Calculated properties

Within rev-vdW-DF2, ZrTiZnGa (I-4m2) is found to have a volume of 17.0 Å3/atom.